Simulation summary

1. F<sub>5</sub>O<sub>2</sub>Ti<sub>3</sub> in Immm, No. 71, pair: F O: PET-OMATPES scaled to r2SCAN, in a cluster expansion on structures that the potential relaxed and DFT didn't (remark: or higher) critical temperature for disordering from a machine-learned interatomic potential's cluster expansion, scaled to density functional theory 4000 K, DFT-scaled temperature for complete loss of chemical long-range order from an MLIP cluster expansion (CE) 4000 K
2. UNbO4(OH)2 in Pc, pair: Nb U: PET-OMATPES scaled to r2SCAN+rVV10, in a cluster expansion on structures that the potential relaxed and DFT didn't critical temperature for disordering from a machine-learned interatomic potential's cluster expansion, scaled to density functional theory 1206 K, DFT-scaled temperature for complete loss of chemical long-range order from an MLIP cluster expansion (CE) 1254 K, antisite fraction at 1000 K (MLIP cluster expansion scaled to DFT) 7.5 %, ordering energy ΔE<sub>ord</sub> (CE of a machine-learned interatomic potential, with scaling to DFT) 14 meV atom⁻¹